{"formula": "dangling bond of N3≡Ga• type near the SiO2 interface with both polar faces of GaN", "case": "0.7 Å into the GaN from interface 1, the Ga face, (0001), of GaN against SiO2, total charge 0, reaction: among the atoms of Ga• + H2S, a step that breaks Ga-O, Ga-O and S-H and forms Ga-H and Ga-S", "xc": "RPBE", "remark": "one path at one site in one model; a more direct path may be much lower; the top is that of the reactants' approach, before the bond breaks; not checked against measurements", "ΔE_TS vs. DB⁰ + H2S(g) [eV]": 2.19}